crystal	symmetry	case	theory	near-Fermi-level density of states (DOS, window half-width ≈ 0.4 eV) [states/eV per atom]
Ru	No. 225	substitutional nickel atom, 1-in-27 replacement	PBEsol	1.008
ordered CdSe0.75Te0.25	No. 123	bismuth dopant on a tellurium site, 1-in-4 replacement	r2SCAN	0.241